Calculated properties

Compound & Case & Theory & Remark & Result \\
\hline
C on O's site near the interface of amorphous Al2O3 on amorphous InGaZnO4 & 1.2 Å into the amorphous InGaZnO4 from interface 1 & HSE06 & one site in one model; the glass itself may hold the carrier; includes a wider rearrangement of the stack; an unsure charge correction; its depth differs with its charge; this method missed its lab check & ε(+6/+4) − E_VBM, a-InGaZnO4 2.58 eV \\
SiH3N(CH3)2 on Mo3Si(110) with Si termination and an Mo precoverage of 17.7 per nm² & surface cell area 1.35 nm² & rev-vdW-DF2 & it may split as it lands & shortest N–Mo bond length between adsorbate and surface 2.16 Å; shortest Si–Mo bond length between adsorbate and surface 2.75 Å; shortest H–Mo bond length between adsorbate and surface 1.79 Å; C–N bond distance in the adsorbate 1.48 Å; N–Si bond distance in the adsorbate 1.94 Å; longest silicon-hydrogen bond length in the adsorbate 1.81 Å \\
AlN (aluminium nitride) & scandium–oxygen defect pair (ScAl–ON), charge 0, spin 1/2, about C1 symmetry, nucleus: Al with 3 N at 1.89 to 1.92 Å and 1 O at 1.96 Å, 2.94 Å from the atom with the most spin & DD-PBE0 on HSE06 geometries & the isotropic part lacks core polarization & a_iso(²⁷Al) 109 MHz; ²⁷Al dipolar hyperfine coupling b (A_∥ = a_iso + 2b) 15.0 MHz \\
diffusion of the interstitial H along the coincidence interface of NiAl(110) with two sheets of graphene & 9:20 coincidence cell, 30° rotation, graphene strained 0.8% and -1.2% & r2SCAN+rVV10 & the same calculation in r2SCAN missed its lab check; an idealized interface & migration energy barrier in the [001] direction 0.28 eV; migration energy barrier in the [1-10] direction 0.87 eV; excess migration barrier over bulk for the easiest direction -0.29 eV; migration barrier in the easiest direction minus the bulk's, plus the segregation energy -1.50 eV \\
(100)-oriented tetragonal HfO2 film (P42/nmc) sandwiched between short-circuited nitrogen-terminated TiN(111) electrodes & 8 cation planes thick, clamped to the polar phase's lattice, pseudocubic indices, fourfold axis in the plane along the polar phase's long axis, rock-salt TiN strained to fit the film, abrupt single-domain model, planes counted from an interface, mean of both sides & r2SCAN+rVV10 & not checked against measurements; an electrode reconstructed & PDOS of cation plane 1 at the Fermi level 0.013 per eV per cation; PDOS of cation plane 2 at the Fermi level 8.6e-05 per eV per cation; PDOS of cation plane 3 at the Fermi level 6.5e-06 per eV per cation; PDOS of cation plane 4 at the Fermi level 6e-07 per eV per cation \\
5-atom Fe nanocluster on adsorbate-free beta-Si3N4(0001) & best structure from the search, no reaction with the substrate & r2SCAN+rVV10 & this method missed its lab check; the surface is metastable, as it has a lower form & average adatom–adatom binding energy per atom of the cluster, isolated-adatom reference (positive = attractive) -0.42 eV; per-atom energy with the bulk metal as zero 0.47 eV; average energy per atom needed to remove all atoms of the cluster from the surface to vacuum as free atoms 4.41 eV; dissociation energy into adsorbed 3-atom and 2-atom clusters -1.11 eV \\
water attack on the SiN_x model cluster SiF3-N(SiH3)2 in the aqueous phase with rupture of the Si–N bond & 1 extra explicit H2O, pure water, associative mechanism & LC-ωPBE-D3(BJ)/SMD//B3LYP-D4 & this method missed its lab check; the vibrations don't confirm a saddle & ΔG of TS1 for Si-O bond formation at 25 °C with respect to the separate reactants 30.5 kJ mol⁻¹ \\
the aqueous cleavage of the Si-H bond of Si-H on the dimer of a nine-atom cage cut from Si(100) and capped with H (a cluster model of silicon) by HF with H3O⁺ & 3 further explicit waters, etchant at 1 mol/L, its parts already together, direct path with no adduct & PBE0-D3(BJ)/SMD//B3LYP-D4 & this method missed its lab check & Gibbs free energy barrier at 25 °C (largest rise from the reactants or any preceding minimum) 130.3 kJ mol⁻¹; log10(k_Eyring/s⁻¹) per bond at 25 °C with 1 mol/L pre-associated etchant -10.0 \\
hafnon (hafnium orthosilicate) & manganese-on-hafnium substitution (MnHf), spin state with total moment 4 μB for defect charge +1 and 3 μB for defect charge 0 & DD-r2SCAN & the spin is unsure & ΔQ (+1/0) 2.76 amu^½ Å; ΔR_max between charge states +1 and 0 0.15 Å \\
rearranged form of amorphous Al2O3 with F, then modified (O replaced by 2 F: 0.9 per nm²) & recoil ejection of AlF from the surface, 27.5 eV outward normal kick, whole AlF moiety with shared ligands, anchored by 3 Al-O, 1 Al-F and 1 F-Al bonds, Al 3.95 Å below the highest atom, 1.11 nm² cell, 0 K, 1 trajectory & r2SCAN molecular dynamics & a learned potential made the glass & maximum slab-atom displacement d_max as the AlF clears the surface 3.19 Å \\
solid Lu(iPr-guan)3 & molecular crystal, space group P-1, 2 formula units per primitive cell, hypothetical packing copied from the Er analogue & r2SCAN-D4//rev-vdW-DF2 & the same calculation in rev-vdW-DF2 missed its lab check on differences between like compounds & magnitude of the static lattice energy (vibrations neglected) 131.5 kJ mol⁻¹; enthalpy of sublimation at 298 K 128.0 kJ mol⁻¹; D4 dispersion contribution to the static sublimation energy 99.4 kJ mol⁻¹ \\
amorphous InZnO_x (In/Zn = 5/1) & O atom (neighbours Zn at 1.92 Å (which has 4 O), In at 2.05 Å (5 O), In at 2.12 Å (5 O); 2.47 Å from the defect) at an O vacancy (charge +2; the missing O was bonded to 3 In; nearest metals In at 2.2 Å, In at 2.4 Å, In at 2.7 Å, Zn at 2.9 Å and In at 3.4 Å) & r2SCAN ΔSCF & not checked against measurements; a learned potential made the glass; without the cell's charged background, about 0.2 eV higher per unit of positive charge & O 1s core-level shift (CLS) from the mean O binding energy in the pristine film 0.35 eV \\
*MoOCl3 → *MoOCl2 + *Cl on Mo(110) predosed with chlorine to 8.0 atoms nm⁻² & surface cell area 1.12 nm² & r2SCAN+rVV10//rev-vdW-DF2 & the same calculation in rev-vdW-DF2 missed its lab check on clean surfaces' barriers; the layer rearranges into a higher form than its reference, and a lower one may exist; the barrier may be too high, as the path starts above the reactants' lowest state & E_a from the adsorbed reactant 0.88 eV \\
one Ni adatom at the triangular-microfaceted B step of the Rh(111) surface & - & transition-state theory on PBEsol & the same calculation in r2SCAN+rVV10 missed its lab check on barriers; the prefactor is assumed, and may be tenfold off & exchange rate per path for step descent at 25 °C 6400 s⁻¹; exchange rate per path for step descent at 100 °C 340000 s⁻¹; exchange rate per path for step descent at 250 °C 3.2e+07 s⁻¹; exchange rate per path for step descent at 400 °C 3.9e+08 s⁻¹ \\
first transition state in the aqueous cleavage of the Si-O bond of Si(OH)-O at a corner of the cube Si8O12, whose other corners bear H (a cluster model of SiO2) by HF2⁻ & 3 further explicit waters, etchant at 1 mol/L, associative path; at this point: Si-F forms & B3LYP-D4/C-PCM & - & internuclear distance of the scissile Si–O bond to the leaving group 1.635 Å; magnitude of the imaginary vibrational frequency 171 cm-1; length of the partially formed Si-F bond 2.205 Å; angle θ between the incipient bond and the bond to the leaving group (LG) 82 ° \\
a-In–Ga–Zn–O with cation ratio In:Ga:Zn = 1:2:1 & Ga atom (bonded to 6 O; to 5 O without the defect; 3.67 Å from the defect) at an O vacancy with one H 2.4 Å away (charge -1; as H on metal; the missing O was bonded to 3 Ga; the metals nearest to the vacant site are Ga at 1.4 Å, Zn at 2.0 Å, Ga at 2.3 Å, Zn at 3.0 Å and Ga at 3.2 Å) & HSE06 on r2SCAN geometries & such values missed their lab check; a learned potential made the glass; metals trap two of the electrons, and in HSE06 such forms are almost never as stable as charge +1 & ⁷¹Ga NMR quadrupolar coupling parameter C_Q 16.5 MHz \\